First-principles data

Within r2SCAN, orthorhombic MgNiGe (Pnma, no. 62) is found to have an energy liberated on incorporation of O₂ of 10.77 eV per molecule and a gravimetric O₂ uptake in the first step of 10.3 %.
orthorhombic EuIrCu (Imma, no. 74) was studied in r2SCAN, where its calculated density equals 12.77 g/cc, its decomposition energy ΔEd (compound minus competing phases) equals -13 meV atom⁻¹, its cohesive energy equals 4.79 eV atom⁻¹ and its total DOS at the Fermi energy equals 0.91 per eV per atom.
triclinic Ag₂Ga₃Cl₁₃ (P1, no. 1) was studied in r²SCAN+rVV10, where its mean atomic volume equals 27.4 Å³/atom.
cubic rhenium ditelluride (Pa3̄, no. 205) was studied in r2SCAN, where its mean atomic volume equals 23.5 Å³/atom.